DFT results

Compound & Symmetry & Case & Theory & Remark & Result \\
\hline
FeScSi & I4/mmm & (100) surface, 5.8 Å film & HISS & doubtful: it includes the strain energy of another functional's geometry & γ_surf 1.38 J/m^2 \\
Li2FeSiO4 & Pmn21 & Cu substituting for Fe, 1 in 4 & SOGGA11 & - & computed electronic gap between occupied and empty levels 0.000 eV \\
Ga9Ni2Sr & P6/mmm & cadmium-for-gallium substitution (2-fold site), 1 in 18 & r2SCAN & doubtful: the cell's symmetry or starting geometry may have kept it from a lower structure & ΔE_sub 0.56 eV \\
A15 AlV3 & - & germanium-for-aluminum substitution, 25% Ge & PBEsol+DMFT & - & highest long-lived on-site d-electron moment in the paramagnetic (PM) phase 0.442 μB; maximum instantaneous local moment of a d shell 1.934 μB \\
In2AuSrGe & I4mm & yttrium-for-strontium substitution, 1 in 5 & LDA & - & density of states N(E) averaged over approximately EF ± 0.4 eV 0.319 states/eV per atom \\
Ru2La3 & R-3c & neutral hydrogen interstitial, 30-atom cell & optB88-vdW & doubtful: the cells may differ in a second way, such as a distortion that only some of them made, so their differences needn't come from the stated change & density of states N(E) averaged over approximately EF ± 0.4 eV 0.603 states/eV per atom \\
MnZnAsO & P4/nmm & neutral native oxygen interstitial, 32-atom cell, from the pure elements & r2SCAN & doubtful & E_form -0.14 eV \\
Sc2MnS4 & Fd-3m & neutral Li interstitial, 28-atom cell, from the pure elements & r2SCAN+rVV10 & not the ground state & E_form -0.53 eV \\
CrGeO4 & I41md & neutral germanium-on-chromium antisite, 36-atom cell, from the pure elements & HSE06 & doubtful: it includes the strain energy of another functional's geometry & E_form 0.59 eV \\
Zn2MgSrSi2 & P-3m1 & (11-20) surface, 8.4 Å film & PBEsol & doubtful & work function 3.39 eV \\
ULi2Br6 & P-31c & free-standing 2D crystal, 2 layers & LDA+U & not the ground state & electron affinity χ 4.98 eV \\
AlHfC2 & P4/mmm & (110) surface, 6.8 Å film & optB88-vdW & doubtful: it includes the strain energy of another functional's geometry & γ_surf 1.60 J/m^2 \\